Compound, System, Functional, Remark, Result
antimony-doped 3C-SiC (F-43m) with [Sb_C] = 7.6×10²⁰ cm⁻³ (1.56% of that sublattice), "periodic array of neutral dopants, at the undoped r2SCAN lattice, site symmetry -43m", DFT-r2SCAN, not checked against measurements, avg. NN bond length at the Sb atom 2.302 Å; shift of Sb away from its nominal lattice site 0.00 Å; average nearest-neighbor distance of the replaced atom in the undoped crystal 1.887 Å
"Sb-substituted SnO2 (P42/mnm, 2.08% of the Sn sublattice, dopant concentration 5.7×10²⁰ cm⁻³)", "periodic array of neutral dopants, at the undoped r2SCAN lattice, site symmetry mmm", DFT-r2SCAN, not checked against measurements, avg. NN bond length at the Sb atom 2.003 Å; d_min(Sb–NN) 2.000 Å; longest bond length around Sb 2.005 Å; shift of Sb away from its nominal lattice site 0.00 Å; average nearest-neighbor distance of the replaced atom in the undoped crystal 2.064 Å
InGaZnO4 (space group R3m) doped with 3.1×10²¹ cm⁻³ Sb on 25% of the Zn sites, "crystal with Ga and Zn in separate layers, periodic array of neutral dopants, at the undoped r2SCAN lattice, site symmetry m", DFT-r2SCAN, not checked against measurements, avg. NN bond length at the Sb atom 2.133 Å; d_min(Sb–NN) 2.072 Å; longest bond length around Sb 2.159 Å; shift of Sb away from its nominal lattice site 0.32 Å; average nearest-neighbor distance of the replaced atom in the undoped crystal 1.987 Å; mean Δa/a0 (free cell) 1.391 %
"heavily antimony-doped 3C-SiC (F-43m, doping concentration 1.8×10²¹ cm⁻³, 3.7% C-site substitution)", "periodic array of neutral dopants, at the undoped r2SCAN lattice, site symmetry -43m", DFT-r2SCAN, not checked against measurements, avg. NN bond length at the Sb atom 2.283 Å; shift of Sb away from its nominal lattice site 0.00 Å; average nearest-neighbor distance of the replaced atom in the undoped crystal 1.887 Å
ZnO (P63mc) with Sb on 2.08% of the Zn sites (8.8×10²⁰ cm⁻³), "periodic array of neutral dopants, at the undoped r2SCAN lattice, site symmetry 3m", DFT-r2SCAN, "not checked against measurements; another form is close in energy, and other methods may prefer it", avg. NN bond length at the Sb atom 2.170 Å; d_min(Sb–NN) 2.029 Å; longest bond length around Sb 2.594 Å; shift of Sb away from its nominal lattice site 0.16 Å; average nearest-neighbor distance of the replaced atom in the undoped crystal 1.973 Å; mean Δa/a0 (free cell) 0.366 %